DFT results

We ran HSE06 on S3 Se1 Sn2 Zn2 in Cm and found that its formation energy is -0.58 eV/atom.
We ran r2SCAN on Cd3 Pb1 Se2 Te2 in Cm and found that its formation energy is -0.53 eV/atom.
When S3 Sn2 Te1 in P3m1 is calculated with SevenNet-0 (machine-learned potential) (remark: doubtful: it includes the strain energy of another functional's geometry), the formation energy is -0.29 eV/atom.
We ran PBEsol on hafnium lead carbide MAX phase and found that its formation energy is -0.70 eV/atom.
We ran r2SCAN on Ag1 C2 K1 in P4/mmm and found that its formation energy is 0.26 eV/atom.
When LiGaS2 (lithium thiogallate) in P-4m2 is calculated with PBEsol, the formation energy is -1.03 eV/atom.
When NaZnAsO4 (sodium zinc arsenate) in I-4 is calculated with r2SCAN, the formation energy is -1.71 eV/atom.
We ran r2SCAN on Ga3 Hf1 Zn3 in R-3m and found that its formation energy is -0.19 eV/atom.
We ran r2SCAN on B1 Ca1 Ir1 in P-6m2 and found that its formation energy is -0.61 eV/atom.
We ran LDA on Ba4 S1 Te3 in Pm-3m (remark: doubtful: it includes the strain energy of another functional's geometry) and found that its formation energy is -1.81 eV/atom.
We ran r²SCAN+D3(BJ)-ATM on As2 Ba1 O8 Ti1 in C2/m and found that its formation energy is -2.31 eV/atom.
We ran PBEsol on Ru4Al9In3 in P2/m and found that its formation energy is -0.35 eV/atom.
When Bi1 Ga4 P1 Sb2 in Pmm2 is calculated with revTPSS (remark: doubtful: it includes the strain energy of another functional's geometry), the formation energy is -0.08 eV/atom.
We ran rSCAN on Ag1 Al1 Cl6 Rb2 in Fm-3m (remark: doubtful: it includes the strain energy of another functional's geometry) and found that its formation energy is -1.77 eV/atom.
When Cu2 Rb2 S1 Se1 in Amm2 is calculated with r²SCAN+D3(BJ), the formation energy is -0.84 eV/atom.
When C5 Si3 in Cm is calculated with WC, the formation energy is 0.11 eV/atom.
We ran optB88-vdW on Cu2 Ge1 S2 Se2 Zn1 in Fmm2 and found that its formation energy is -0.49 eV/atom.
When TaW3Ni2 in Fmm2 is calculated with HSE06, the formation energy is 0.11 eV/atom.
When Al3 V2 in C2/m is calculated with SevenNet-l3i5 (machine-learned potential) (remark: doubtful: it relaxed to a cell whose proportions differ from the given one's by over 8%), the formation energy is -0.28 eV/atom.
When Al1 Ge1 Te3 in P-31m is calculated with r²SCAN+rVV10+SOC, the formation energy is -0.29 eV/atom.
We ran r2SCAN on Cd1 Cu1 Hg1 Mg1 O4 in Cm and found that its formation energy is -1.18 eV/atom.
We ran PBEsol on Ca1 Pb1 Sr2 Te4 in P2/m and found that its formation energy is -1.36 eV/atom.
We ran SOGGA on Y3Au2 in Cmmm and found that its formation energy is -0.62 eV/atom.
We ran r2SCAN on Bi1 Br1 Ca4 S1 Te1 in I-4m2 and found that its formation energy is -1.83 eV/atom.
When Al1 Ge1 W4 in I422 is calculated with r2SCAN, the formation energy is 0.21 eV/atom.
We ran r²SCAN+D3(BJ) on Cs1 F3 Ta1 in Pm-3m and found that its formation energy is -2.03 eV/atom.
When Ca1 Eu5 Ga2 Zn4 in I4/mmm is calculated with PBEsol, the formation energy is -0.35 eV/atom.
We ran r2SCAN on K2SrMgP2 in P-4m2 and found that its formation energy is -0.76 eV/atom.
When Ag6 Ca3 Ge2 Sr1 in R3m is calculated with N12 (remark: doubtful: it relaxed to a cell whose proportions differ from the given one's by over 8%), the formation energy is -0.23 eV/atom.
We ran optB86b-vdW on WPd2 in I4/mmm (remark: doubtful: it includes the strain energy of another functional's geometry) and found that its formation energy is 0.07 eV/atom.
When Al5 As6 In1 in P3m1 is calculated with LAK (remark: doubtful: it includes the strain energy of another functional's geometry), the formation energy is -0.53 eV/atom.
When Au2Al3 in P-3m1 is calculated with PET-MAD-S 1.6 (machine-learned potential), the formation energy is -0.36 eV/atom.